{"formula": "H interstitial near the Al2SiO5/GaN(0001) interface", "case": "2.3 Å from interface 2 into the amorphous Al2SiO5 layer, N-polar GaN(000-1) in contact with a-Al2SiO5, +1 charge state bonded to 2 O, -1 charge state bonded to 1 Al", "xc": "HSE", "remark": "one site in one model; one charge is only metastable; the H stays a proton, with its electrons on the stack's own atoms; this method missed its lab check", "thermodynamic charge transition level ε(+1/0) referenced to the GaN valence band maximum [eV]": 4.29, "conduction band minimum of GaN minus the (+1/0) charge transition level [eV]": -1.08, "thermodynamic charge-state transition energy (+1/0) measured from the valence band top of amorphous Al2SiO5 [eV]": 5.20, "thermodynamic transition level (+1/0), energy below the conduction band minimum of amorphous Al2SiO5 [eV]": 0.51}
{"formula": "near-interface V_N–S defect in the Al2O3/GaN(0001) stack", "case": "Ga-face GaN(0001)/Al2O3, interface no. 1, 1.5 Å on the GaN side", "xc": "TASK", "remark": "one site in one model; one charge is only metastable; its depth differs with its charge; the same calculation in HSE06 missed its lab check", "thermodynamic charge transition level ε(+1/-1) referenced to the GaN valence band maximum [eV]": 3.81}
{"formula": "interstitial H near the SiO2/GaN interfaces on both polar faces", "case": "1.8 Å from interface 1 into the amorphous SiO2 layer, Ga-polar GaN(0001) in contact with a-SiO2, +1 charge state bonded to 1 O, -1 charge state bonded to 1 Si", "xc": "HISS", "remark": "one site in one model; a metastable level in HSE06; includes a wider rearrangement of the stack; the H stays a proton, with its electrons on the stack's own atoms; the same calculation in HSE06 missed its lab check", "thermodynamic charge transition level ε(0/-1) referenced to the GaN valence band maximum [eV]": 2.03}
{"formula": "nitrogen vacancy near the Si3N4/GaN(1-100) interface", "case": "in GaN, 1.6 Å from interface 2, bonded to 4 Ga atoms", "xc": "TASK", "remark": "one site in one model; a metastable level in HSE06; not converged with the cell's size; the same calculation in HSE06 missed its lab check", "thermodynamic charge transition level ε(+3/+2) referenced to the GaN valence band maximum [eV]": 0.43}
{"formula": "an Al vacancy near the interface of pseudomorphic Al0.5Ga0.5N on GaN(0001)", "case": "4.1 Å into the Al0.5Ga0.5N from interface 1, the Ga face, (0001), of GaN against Al0.5Ga0.5N, at a site bonded to 4 N", "xc": "r²SCAN", "remark": "one site in one model; one charge is only metastable; the defect moves or rebonds away from this site; not converged with the cell's size; the same calculation in HSE06 missed its lab check", "thermodynamic charge transition level ε(+4/+3) referenced to the GaN valence band maximum [eV]": -0.44}
{"formula": "H interstitial near the HfO2/GaN(0001) interface", "case": "4.6 Å from interface 2 into the amorphous HfO2 layer, N-polar GaN(000-1) in contact with a-HfO2, +1 charge state bonded to 1 O, -1 charge state bonded to 3 Hf", "xc": "TASK", "remark": "one site in one model; a metastable level in HSE06; the H stays a proton, with its electrons on the stack's own atoms; the same calculation in HSE06 missed its lab check", "thermodynamic charge transition level ε(0/-1) referenced to the GaN valence band maximum [eV]": 0.98}